First-principles data

* gaseous BClBr, name: bromochloroboron: ωB97M-V//ωB97X-D3(BJ) B 2p contribution to the orbital from which the electron is removed in vertical ionisation 32 %, B 2s contribution to the orbital from which the electron is removed in vertical ionisation 28 %, Br 4p contribution to the orbital from which the electron is removed in vertical ionisation 17 %, Cl 3p contribution to the orbital from which the electron is removed in vertical ionisation 14 %, portion of the vertically ionised orbital falling outside the shells occupied in the free atoms 10 %, RMS radius of the vertically ionized orbital 1.7 angstrom
* gaseous BBrI, name: bromoiodoboron: ωB97M-V//ωB97X-D3(BJ) B 2p contribution to the orbital from which the electron is removed in vertical ionisation 33 %, B 2s contribution to the orbital from which the electron is removed in vertical ionisation 23 %, I 5p contribution to the orbital from which the electron is removed in vertical ionisation 20 %, Br 4p contribution to the orbital from which the electron is removed in vertical ionisation 15 %, portion of the vertically ionised orbital falling outside the shells occupied in the free atoms 9 %, RMS radius of the vertically ionized orbital 1.9 angstrom
* gaseous BH(NH2), name: amidohydridoboron: ωB97M-V//ωB97X-D3(BJ) B 2p contribution to the orbital from which the electron is removed in vertical ionisation 61 %, B 2s contribution to the orbital from which the electron is removed in vertical ionisation 19 %, H 1s contribution to the orbital from which the electron is removed in vertical ionisation 11 %, portion of the vertically ionised orbital falling outside the shells occupied in the free atoms 8 %, RMS radius of the vertically ionized orbital 1.4 angstrom
* gaseous BMe2(PH3), name: dimethyl(phosphine)boron: ωB97M-V//ωB97X-D3(BJ) B 2p contribution to the orbital from which the electron is removed in vertical ionisation 46 %, H 1s contribution to the orbital from which the electron is removed in vertical ionisation 31 %, P 3p contribution to the orbital from which the electron is removed in vertical ionisation 10 %, portion of the vertically ionised orbital falling outside the shells occupied in the free atoms 11 %, RMS radius of the vertically ionized orbital 1.9 angstrom
* gaseous BH(CO), name: carbonylhydridoboron: ωB97M-V//ωB97X-D3(BJ) B 2p contribution to the orbital from which the electron is removed in vertical ionisation 44 %, O 2p contribution to the orbital from which the electron is removed in vertical ionisation 24 %, C 2p contribution to the orbital from which the electron is removed in vertical ionisation 21 %, portion of the vertically ionised orbital falling outside the shells occupied in the free atoms 11 %, RMS radius of the vertically ionized orbital 1.5 angstrom
* gaseous BHF, name: fluorohydridoboron: ωB97M-V//ωB97X-D3(BJ) B 2p contribution to the orbital from which the electron is removed in vertical ionisation 49 %, B 2s contribution to the orbital from which the electron is removed in vertical ionisation 25 %, F 2p contribution to the orbital from which the electron is removed in vertical ionisation 9 %, H 1s contribution to the orbital from which the electron is removed in vertical ionisation 8 %, portion of the vertically ionised orbital falling outside the shells occupied in the free atoms 9 %, RMS radius of the vertically ionized orbital 1.3 angstrom